DFT results

According to hybrid DFT (HSE06), RaCd2Sb2 (P-3m1) (on the lattice of RaCd2As2) has a lowest q = 0 optical phonon frequency ν_opt (minus sign if imaginary) of 49.17 cm⁻¹.
According to DFT (PBEsol), Ba2TiGeO6 (Fm-3m) has an average electron effective mass of 0.47 m_e.
According to DFT (r2SCAN), Sc2Rh3Ge (R-3m) has a phonon-limited in-plane resistivity ρ_ab at 300 K of 87.43 μΩ-cm, a phonon-induced electrical resistivity in the c direction at 300 K of 24.47 μΩ-cm, an electron-phonon coupling strength λ of 0.842 and an electron mean free path λ (300 K) of 2.922 nm.
At the DFT (LDA) level, Pb5SSe3Te (I4mm) (-2.25% uniaxial strain along [001]) shows an atomic volume of 28 Å3/atom.